{"formula": "GaAl2Se3", "sg": "#147", "xc": "G0W0 with spin-orbit coupling", "calculated band gap [eV]": 2.58}
{"formula": "Na2Li2BaMo3O12", "sg": "#142", "case": "non-spin-polarized", "xc": "DFT (r2SCAN)", "calculated band gap [eV]": 4.60}
{"formula": "AgMgGe22O46", "sg": "P-1", "xc": "DFT (r2SCAN)", "calculated band gap [eV]": 0.92}
{"formula": "MoIr2", "sg": "P21/m", "xc": "DFT (r2SCAN)", "calculated band gap [eV]": 0.00}
{"formula": "Ca15Ge9O32", "sg": "#1", "xc": "hybrid DFT (HSE06)", "calculated band gap [eV]": 3.79}
{"formula": "Na2NiGa6Al20O41", "sg": "#12", "xc": "hybrid DFT (HSE06)", "calculated band gap [eV]": 2.79}
{"formula": "CdZnPBr", "sg": "#24", "xc": "DD-r2SCANH with spin-orbit coupling", "calculated band gap [eV]": 2.73}
{"formula": "CuAl3Si2O10", "sg": "#29", "xc": "hybrid DFT (HSE06)", "calculated band gap [eV]": 2.59}
{"formula": "Hf3Rh4Si4", "sg": "#71", "xc": "DFT (r2SCAN)", "calculated band gap [eV]": 0.00}
{"formula": "Hf21TlC14Sb13N", "sg": "#146", "xc": "DFT (r2SCAN)", "calculated band gap [eV]": 0.00}
{"formula": "Rb2Sb3", "sg": "Fmmm", "xc": "r2SCAN+rVV10", "calculated band gap [eV]": 0.24}
{"formula": "Al8O7Cl8", "sg": "#11", "xc": "hybrid DFT (HSE06)", "calculated band gap [eV]": 2.45}
{"formula": "LaReBeB3", "sg": "#55", "xc": "hybrid DFT (HSE06)", "calculated band gap [eV]": 0.14}
{"formula": "ZnSnP2", "sg": "#8", "xc": "DD-RSH-CAM with spin-orbit coupling", "calculated band gap [eV]": 1.22, "expt.": "ZnSnP2 (I-42d): band gap 1.66 eV"}
{"formula": "KNiVS4", "sg": "#136", "xc": "r2SCAN+U+rVV10", "calculated band gap [eV]": 1.55}
{"formula": "Ca4TiSnGe4F30", "sg": "#148", "xc": "hybrid DFT (HSE06)", "calculated band gap [eV]": 4.49}
{"formula": "Ti2O2(SO4)(OH)2·2H2O", "sg": "#15", "xc": "DFT (r2SCAN)", "calculated band gap [eV]": 3.81}
{"formula": "GaTeCl", "sg": "#58", "xc": "hybrid DFT (HSE06)", "calculated band gap [eV]": 3.03}
{"formula": "LiGe6(BF4)N6F6", "sg": "P-3", "xc": "DD-RSH-CAM with spin-orbit coupling", "calculated band gap [eV]": 3.81}
{"formula": "Cu3AsTe3Se", "sg": "#160", "xc": "DFT (r2SCAN)", "calculated band gap [eV]": 0.00}
{"formula": "GaSbO4", "sg": "P21/c", "xc": "hybrid DFT (HSE06)", "calculated band gap [eV]": 3.04}
{"formula": "ThZrO4", "sg": "#4", "xc": "hybrid DFT (HSE06)", "calculated band gap [eV]": 5.72}
{"formula": "K4Li4Mo3Se7", "sg": "#225", "xc": "hybrid DFT (HSE06)", "calculated band gap [eV]": 1.40}
{"formula": "SrAgAs", "sg": "#194", "xc": "r2SCANh", "calculated band gap [eV]": 0.54}